formula	system	method	remark	Bader charge of the C atom in charge state +4 [e]	Bader charge of the C atom in charge state +3 [e]	Bader charge of the C atom in charge state +2 [e]	Bader charge of the C atom in charge state 0 [e]	Bader charge of the C atom in charge state -1 [e]	Bader charge of the C atom in charge state -2 [e]
cubic ZnS	carbon substitutional on sulfur (C_S)	r2SCAN	this charge state isn't settled	-0.54	-0.52	-0.70	-1.03	-1.23	-1.40